Computed values

Task: estimate the transition-state theory on optB88-vdW//r²SCAN+rVV10 result for tetrakis(dimethylamido)hafnium adsorbed on a full inhibitor layer of HCOOH (bound by HCOOH + OH* → CHO2* + H2O; 4.1 per nm²), less one molecule per cell, on amorphous SiO2 with 4.1 OH per nm² (1.45 nm² cell, gas at 10 Pa) (remark: not checked against measurements; one patch of a glass that a learned potential made; the slab has a lower form; with estimated vibrations).
Answer: log10 of the equilibrium fractional coverage by the intact molecule, ignoring reactions (250 °C) -7.5

Task: estimate the ωB97M-V//ωB97X-D3(BJ) result for the gas-phase dissociation Hf(CF3)(OMe)3⁺ (rearranged) → Hf(CF3)(OMe)2⁺ (rearranged) + OCH3 (remark: not checked against measurements).
Answer: dissociation energy at 0 K 1.47 eV